We ran DFT (r2SCAN) on Mn13Fe3 in Amm2 (remark: doubtful) and found that its E<sub>form</sub> is 0.2 eV per atom.